Calculations on CH₃N₃O₂S [P1̄, No. 2] (+1% uniaxial strain along [001]) with r2SCAN+D3(BJ) yield an E_strained − E_unstrained of -0.003 meV atom⁻¹ and a uniaxial tensile stress (negative in compression) of 0.057 GPa.